At the DFT-PBEsol level, CaAl2Te4 (space group I422) shows a computed smallest direct gap of 1.384 eV.
According to HSEsol, Cs2PtF6 (space group P-3m1) has a computed smallest direct gap of 4.913 eV.
At the DFT-HSE06 level, a (010) film of RbAg2Cl3 (around 8 Å in thickness, indices relative to the ordered structure's axes, outermost Ag exchanged for Au) shows a computed smallest direct gap of 2.015 eV.
At the DFT-PBEsol level, a (110)-oriented surface of Na2LiRhH6 (space group Fm-3m) (d_slab = 7.6 Å) shows a computed smallest direct gap of 2.717 eV.
At the vdW-DF2 level, a (110)-oriented surface of CaPtAs (space group Pmc2_1) (d_slab = 7.8 Å) shows a computed smallest direct gap of 0.238 eV.
At the HSE06+D3 level, a sheet of WMo3Se4Te4 (space group Cm) (2 layers thick) shows a computed smallest direct gap of 1.238 eV.
At the HSEsol level, a (11-20)-oriented surface of InAl3P3Sb (space group R3m) (d_slab = 4.1 Å) shows a computed smallest direct gap of 2.600 eV.
According to DFT-HSE06, a (11-20)-oriented surface of FrKCl2 (space group R-3m) (d_slab = 7.0 Å) has a computed smallest direct gap of 4.865 eV.
According to DFT-HSE06, a (010)-oriented surface of Rb2MgZn2Se4 (space group C2/m) (d_slab = 6.0 Å) has a computed smallest direct gap of 1.531 eV.
According to DFT-HSE06, a (010) film of Rb2NiS2 (around 11 Å in thickness, indices relative to the ordered structure's axes, outermost S exchanged for O) has a computed smallest direct gap of 1.036 eV.
At the DFT-HSE06 level, a (11-20)-oriented surface of In5NP3As (space group R3m) (d_slab = 4.1 Å) shows a computed smallest direct gap of 2.435 eV.
At the DFT-r2SCAN level, the (010) surface of Sn2Te5 (space group C2/m) (10.7 Å film) shows a computed smallest direct gap of 0.543 eV.
According to WC, the (100) surface of MgAg2GeTe4 (space group I-42m) (12.7 Å film) has a computed smallest direct gap of 0.416 eV.
According to HISS, the (100) surface of Ca2CdSbBi (space group Cmc21) (9.3 Å film) has a computed smallest direct gap of 0.818 eV.
At the DFT-HSE06 level, a (010)-oriented surface of Ba2SbSnP (space group P2_1/m) (d_slab = 9.2 Å) shows a computed smallest direct gap of 1.433 eV.
At the HSEsol+SOC level, a (100)-oriented surface of RbMgSb (space group P4/nmm) (d_slab = 17.0 Å) shows a computed smallest direct gap of 1.370 eV.
At the DFT-HSE06 level, the (111) surface of Rb2ZrBr6 (space group Fm-3m) (18.4 Å film) shows a computed smallest direct gap of 3.997 eV.
At the DFT-HSE06 level, a (110)-oriented surface of Rb2PdF3Cl (space group Amm2) (d_slab = 3.5 Å) shows a computed smallest direct gap of 4.304 eV.
At the DFT-HSE06 level, a (100)-oriented surface of TlAuI6 (space group C2/m) (d_slab = 21.6 Å) shows a computed smallest direct gap of 1.863 eV.
Experimentally, bulk CdBr2 (R-3m) has a band gap of 4.47 eV. According to HSE06@PBE, a sheet of CdCl2-type CdBr2 (space group R-3m) (3 layers thick) has a computed smallest direct gap of 4.076 eV.
According to DFT-HSE06, a (100)-oriented surface of RbKMgH4 (space group I4mm) (d_slab = 10.1 Å) has a computed smallest direct gap of 3.251 eV.
According to HSE06+D3, CrS2 (space group R3m) has a computed smallest direct gap of 1.482 eV and a hole mass (harmonic mean over directions) of 1.484 m_e.
According to HSE03, Tl2HfBr2I4 (space group C2/m) has a computed smallest direct gap of 2.858 eV.
At the DFT-HSE06 level, a (010) film of Tl4InI5 (thickness ≈ 10 Å, Au substituted for the outermost In) shows a computed smallest direct gap of 1.973 eV.